Calculated properties

ordered Mg0.5Cd0.5S (space group P3m1) was studied in hybrid DFT (HSE06), where its ΔEf equals -1.14 eV per atom.
CGeSiSn (space group Pmm2) was studied in PET-OMat-S (machine-learned potential), where its ΔEf equals 0.47 eV per atom.
potassium hexahydridosilicate (K2SiH6) (space group Fm-3m) was studied in hybrid DFT (HSE06), where its ΔEf equals -0.20 eV per atom.
Within MACE-MPA-0 (machine-learned potential), LuNiP2 (space group P4/nmm) is found to have a ΔEf of -0.94 eV per atom.
AgGaSTe (space group P3m1) was studied in r2SCAN+rVV10 (remark: doubtful: it includes the strain energy of another functional's geometry), where its ΔEf equals 0.01 eV per atom.
Within r2SCAN+rVV10, ordered Ge0.5Si0.5C (space group R3m) is found to have a ΔEf of 0.62 eV per atom.
CaF5Ga (space group C2/m) was studied in DFT (r2SCAN), where its ΔEf equals -3.47 eV per atom.
Au2BaHfTe4 (space group I222) was studied in MS0 (remark: doubtful: it includes the strain energy of another functional's geometry), where its ΔEf equals -0.75 eV per atom.